Simulation summary

HfRu4VN6 (space group No. 156) by N12 → near-Fermi-level density of states (DOS, window half-width ≈ 0.4 eV) 0.537 states/eV per atom
Y10PN (space group No. 10) by vdW-DF3-opt2 → near-Fermi-level density of states (DOS, window half-width ≈ 0.4 eV) 1.204 states/eV per atom
half-Heusler MnRhSb by PBEsol+SOC → near-Fermi-level density of states (DOS, window half-width ≈ 0.4 eV) 0.655 states/eV per atom, largest on-site spin moment 3.535 Bohr magnetons, largest orbital moment magnitude on any atom 0.033 Bohr magnetons
La6P2SeS3 (space group No. 5) by GGA-PBEsol → near-Fermi-level density of states (DOS, window half-width ≈ 0.4 eV) 0.455 states/eV per atom, ω_max(Γ) of the simulation cell 270.3 1/cm, energy of mixing ΔE_mix (reference states: La3PSe2 and La3PS2, both in space group Immm) 2.775 meV per atom